First-principles data

With optB88-vdW, we obtain for the YPbPS (110) surface (space group P4/mmm) (film thickness 11.5 Å) a workfunction of 3.5 eV.
With PW91, we obtain for the TaTiRu2 (110) surface (space group P4/mmm) (film thickness 8.7 Å) (remark: doubtful: it includes the strain energy of another functional's geometry) a specific surface energy of 2.1 J m⁻².
With BLYP, we obtain for the PdNi5Al6 (001) surface (space group C2/m) (film thickness 12.3 Å) (remark: doubtful: it includes the strain energy of another functional's geometry) a specific surface energy of 1.0 J m⁻².
With GGA-PBE, we obtain for Pb substituting for In (site 1 of 2) in In2Al3Sb5 (space group Cm) (1 in 6) (remark: doubtful) a net μ_spin per cell of 0.144 μB and a highest spin moment of any atom of 0.014 μB.